Computed values

r²SCAN run on NaSr3Gd(PO4)3F (P-3) finished: V/N = 13.4 Å³/atom
r²SCAN run on Ga2Al2Sn (P4/mbm, #127) finished: DOS at E_F = 0.35 per eV per atom
r²SCAN run on La3Mg4In4 (Immm) finished: La 5d orbital occupancy per atom = 2.2, band center ε_5d − E_F of occupied La states = -1.47 eV, La 4f orbital occupancy per atom = 0.1, band center ε_4f − E_F of occupied La states = -0.95 eV, In 5s orbital occupancy per atom = 1.3, band center ε_5s − E_F of occupied In states = -5.49 eV
r2SCAN+rVV10 run on Ca2PbCdCl8 (P2/m) finished: DOS effective mass m_d* of the conduction band = 3.0 mₑ, effective density of states in the conduction band at 300 K = 1.3e+20 per cm³, gap to the next-higher conduction band = 0.11 eV, hole effective mass = 1.3 mₑ, DOS effective mass m*_DOS (holes) = 1.7 mₑ, 300 K effective density of valence-band states N_V = 5.4e+19 per cm³
r²SCAN run on Ti2Rh3Al (P-3m1) finished: intraband plasma frequency = 2.41 eV, Fermi-surface rms average of v_F = 2.00 ×10⁵ m/s, product of electrical resistivity ρ and carrier mean free path λ = 18.7 ×10⁻¹⁶ Ω m², ω_p,min = 2.38 eV, largest principal plasma frequency = 2.45 eV, ρ_0λ along the best axis = 17.7 ×10⁻¹⁶ Ω m²
r2SCAN+rVV10 run on Na2Al2Sb3 (P2_1/c, #14) finished: computed lowest direct energy gap with spin–orbit effects = 0.96 eV
r2SCAN+U run on Ca4Al3CrSiBO14 (P1, #1) finished: first-order pressure coefficient of the electronic gap = -3.9 meV/GPa, computed V(dE_g/dV) = 0.43 eV, computed logarithmic volume derivative of the minimum direct bandgap = 0.45 eV, fractional change in magnetic moment per fractional change in volume = 0.07, bulk modulus under hydrostatic loading = 109 GPa
r2SCAN+rVV10 run on C16H15CdClN2O2S (P-1, #2) finished: mean net atomic charge of N from Bader analysis = -1.39 e, mean net atomic charge of H from Bader analysis = 0.09 e, mean net atomic charge of Cd from Bader analysis = 1.29 e, mean net atomic charge of C from Bader analysis = 0.19 e, mean net atomic charge of O from Bader analysis = -1.20 e, mean net atomic charge of S from Bader analysis = 0.16 e
r2SCAN+rVV10 run on Y8SiTe3Se3 (R-3m) finished: Y 4d projected DOS at the Fermi level (states/eV per Y atom) = 0.73, Si 3p projected DOS at the Fermi level (states/eV per Si atom) = 0.058, Te 5s projected DOS at the Fermi level (states/eV per Te atom) = 0.005, Te 5p projected DOS at the Fermi level (states/eV per Te atom) = 0.083, Se 4p projected DOS at the Fermi level (states/eV per Se atom) = 0.055
r2SCAN+rVV10 run on CrHf3Te8 (R-3m, #166) finished: magnetization M = 0.00 μB per atom
r2SCAN+rVV10 run on K3TlCe3S8 (R-3m) finished: E_form = -1.72 eV per atom
r²SCAN run on Ti2MoC2 (C2/m, #12) (remark: metallic, and in good metals electrons carry most of the heat) finished: bulk-to-shear modulus ratio = 1.99, v_l = 7.36 km s⁻¹, transverse sound velocity = 4.04 km s⁻¹, average sound velocity = 4.50 km s⁻¹, Debye temperature (Θ_D) = 588 K, minimum lattice thermal conductivity = 1.7 W/(m K)
HSE06 run on Li4NiSbO6 (C2) finished: computed E_g (direct) = 2.39 eV, bandgap calculated with spin–orbit coupling (SOC) = 2.28 eV
r2SCAN+rVV10 run on Nb3PoBr7 (P3m1, #156) finished: electron band mass = 2.90 mₑ
r2SCAN+rVV10 run on Cs2NpSe4 (I4/mmm) finished: V/N = 37.3 Å³/atom
r²SCAN run on MnRhPtAl (I-4m2, #119) finished: bulk elastic modulus = 198 GPa
r²SCAN run on ordered Zr0.5Ti0.5Nb7 (Cmmm, #65) finished: E_form = 0.03 eV per atom
r²SCAN run on SrCa8Mg2 (C2/m, #12) finished: theoretical density = 1.67 g cm⁻³
r²SCAN run on Rb3CaPb2F9 (P-3m1, #164) finished: V/N = 20.5 Å³/atom
r²SCAN run on KSc(SeO4)2 (C2/m, #12) finished: splitting of the top two valence bands = 0.05 eV
r²SCAN run on cadmium pyroborate (P-1, #2) finished: hole effective mass m_h* at 14° to the [111] axis = 2.7 mₑ, hole effective mass m_h* at 15° to the [1−11] axis = 4.9 mₑ, m_h* (19° from a) = 41 mₑ
r²SCAN run on Cs3Ca2PaO6 (C2/m, #12) finished: Cs 5p orbital occupancy per atom = 5.9, occupied Cs 5p band center relative to the valence band maximum = -8.00 eV, Pa 6d orbital occupancy per atom = 1.7, occupied Pa 6d band center relative to the valence band maximum = -2.18 eV, Pa 5f orbital occupancy per atom = 1.5, occupied Pa 5f band center relative to the valence band maximum = -1.03 eV
r2SCAN+rVV10 run on diantimony tritelluride (Fdd2, #43) finished: E_form = -0.04 eV per atom; vs lab value: Sb2Te3 (rhombohedral, R-3m): formation enthalpy = -56.5 kJ/mol (298 K)
r2SCAN+rVV10 run on Na2ZrSnSe4 (P2/m), 119Sn Mössbauer spectrum finished: Sn isomer shift relative to CaSnO3 or SnO2 = 3.66 mm/s, Sn quadrupole splitting = -0.16 mm/s, main component V_zz of the EFG tensor at Sn = 1.96 ×10²¹ V/m², EFG asymmetry parameter η at the Sn site = 0.00